At the unimolecular rate theory on ωB97M-V//PBE0-D3(BJ) level, gaseous C2H4 (10 Pa in 100 Pa of N2) (remark: this method missed its lab check on main-group rates; faster routes may be missing) shows a log10 of the upper limit to the total single-step unimolecular decomposition rate in s⁻¹ at 100 °C of -49.0, a log10 of the upper limit to the total single-step unimolecular decomposition rate in s⁻¹ at 200 °C of -35.5, a log10 of the upper limit to the total single-step unimolecular decomposition rate in s⁻¹ at 300 °C of -26.8 and a log10 of the upper limit to the total single-step unimolecular decomposition rate in s⁻¹ at 400 °C of -20.7.
At the unimolecular rate theory on PBE0-D3(BJ) level, gaseous cyclo[C(CH2CH3)(SiCl3)CHCHCHCH] (10 Pa in 100 Pa of N2) (remark: the same calculation in ωB97M-V missed its lab check on main-group rates; faster routes may be missing) shows a log10 of the upper limit to the total single-step unimolecular decomposition rate in s⁻¹ at 100 °C of -18.3, a log10 of the upper limit to the total single-step unimolecular decomposition rate in s⁻¹ at 200 °C of -9.9, a log10 of the upper limit to the total single-step unimolecular decomposition rate in s⁻¹ at 300 °C of -4.5, a log10 of the upper limit to the total single-step unimolecular decomposition rate in s⁻¹ at 400 °C of -0.7 and a temperature at which the maximum estimate of the total one-step unimolecular dissociation rate reaches 0.01 s⁻¹ of 360 °C.
According to unimolecular rate theory on CCSD(T)//PBE0-D3(BJ), gaseous CFCOH (10 Pa in 100 Pa of N2) (remark: the same calculation in ωB97M-V missed its lab check on main-group rates; faster routes may be missing) has a log10 of the upper limit to the total single-step unimolecular decomposition rate in s⁻¹ at 100 °C of -24.3, a log10 of the upper limit to the total single-step unimolecular decomposition rate in s⁻¹ at 200 °C of -16.5, a log10 of the upper limit to the total single-step unimolecular decomposition rate in s⁻¹ at 300 °C of -11.5, a log10 of the upper limit to the total single-step unimolecular decomposition rate in s⁻¹ at 400 °C of -8.0 and a temperature at which the maximum estimate of the total one-step unimolecular dissociation rate reaches 0.01 s⁻¹ of 705 °C.
At the unimolecular rate theory on CCSD(T)//PBE0-D3(BJ) level, gaseous CH3C(O)CHO (10 Pa in 100 Pa of N2) (remark: the same calculation in ωB97M-V missed its lab check on main-group rates; faster routes may be missing) shows a log10 of the upper limit to the total single-step unimolecular decomposition rate in s⁻¹ at 100 °C of -22.9, a log10 of the upper limit to the total single-step unimolecular decomposition rate in s⁻¹ at 200 °C of -14.4, a log10 of the upper limit to the total single-step unimolecular decomposition rate in s⁻¹ at 300 °C of -9.1, a log10 of the upper limit to the total single-step unimolecular decomposition rate in s⁻¹ at 400 °C of -5.4 and a temperature at which the maximum estimate of the total one-step unimolecular dissociation rate reaches 0.01 s⁻¹ of 540 °C.